Computed values

## 4H-carborundum, F_{C}–N_{i} center, 4H polytype, charge +1, spin 1/2, on the hexagonal site of C, about Cs symmetry, nucleus: N with 3 Si at 1.78 to 1.86 Å and 1 F at 1.96 Å, part of the defect and with the most spin
r²SCAN on HSE06 geometries results
remark: a lower, rearranged state exists
CQ(¹⁴N): 2.30 MHz
local spin population from Voronoi analysis: 0.673 electrons